{"formula": "Sr₂RuTlO₆", "sg": "C2/m, monoclinic", "case": "Sr-site Ba, 1 out of 6", "xc": "DFT (r2SCAN)", "remark": "not the ground state", "net μ_spin per cell [Bohr magnetons]": 9, "maximum spin magnetic moment on a single atom [Bohr magnetons]": 1.775}